{"compound": "zirconium disilicide", "space_group": "Fddd, No. 70", "system": "(110)-oriented surface, slab thickness = 11.0 Å", "method": "rev-vdW-DF2", "WF [eV]": 4.10, "measured": "ZrSi2 (Cmcm): work function = 3.95 eV"}
{"compound": "Ta2PdSe6", "space_group": "C2/m, No. 12", "system": "2D form, 1-layer slab", "method": "PBE+D3(BJ)", "WF [eV]": 5.11}
{"compound": "PtCu", "system": "(11-20) slab, parent-cubic {110} orientation, thickness of about 10 Å, with replacement of the outermost copper by cobalt", "method": "r²SCAN", "WF [eV]": 4.59}
{"compound": "LiCoAs", "space_group": "P4/nmm, No. 129", "system": "(001)-oriented surface, slab thickness = 18.2 Å", "method": "LDA", "WF [eV]": 2.97}